Calculated properties

Formula, Symmetry, Functional, Result, measured
SrSc2O4, Pnma, DFT (PBEsol), calculated density 4.68 g cm⁻³; energy above the lowest-energy combination of other phases -39 meV atom⁻¹, density = 4.59 g/cm³
Sr5ZnNb36O96, C2, hybrid DFT (HSE06), calculated band gap including spin-orbit coupling 3.39 eV, -